DFT results

According to HSE06, Cs3AuI2 in I4/mmm (remark: without LO-TO splitting) has a highest optical phonon frequency at Γ of 62 cm⁻¹.
At the PET-OMAD-S (machine-learned potential) level, Cu1 Ge2 Pd1 Sr1 in I-4m2, tetragonal (at 16 GPa) (remark: without LO-TO splitting) shows a highest optical phonon frequency at Γ of 280 cm⁻¹.